tetragonal rutile SnO2, zinc-for-tin substitution, charge -1, spin 1/2, about Cs symmetry, nucleus: Zn with 6 O at 2.01 to 2.28 Å, part of the defect, 2.28 Å from the atom with the most spin by DD-PBE0 on HSE06 geometries (remark: the isotropic part lacks core polarization) → isotropic hyperfine coupling constant of ⁶⁷Zn -4.53 MHz, ⁶⁷Zn anisotropic hyperfine constant b (A∥ = a + 2b) -0.20 MHz
zincite (ZnO), nitrogen-sodium pair (N_{O}–Na_{Zn}), charge +2, spin 1, about C1 symmetry, nucleus: Zn with 3 O at 1.93 Å and 1 N at 2.08 Å, 2.08 Å from the atom with the most spin by PBEsol on HSE06 geometries (remark: the isotropic part lacks core polarization) → isotropic hyperfine coupling constant of ⁶⁷Zn 11.4 MHz, ⁶⁷Zn anisotropic hyperfine constant b (A∥ = a + 2b) 3.77 MHz
α-Al2O3 (R-3c, rhombohedral), magnesium-zinc pair (Mg_{Al}–Zn_{Al}), charge -1, spin 1/2, about C1 symmetry, nucleus: Zn with 6 O at 1.92 to 2.13 Å, part of the defect, 2.08 Å from the atom with the most spin by DD-PBE0 on HSE06 geometries (remark: HSE06, which gave the structure, may spread the hole too far; the isotropic part lacks core polarization) → isotropic hyperfine coupling constant of ⁶⁷Zn -54.2 MHz, ⁶⁷Zn anisotropic hyperfine constant b (A∥ = a + 2b) 12.8 MHz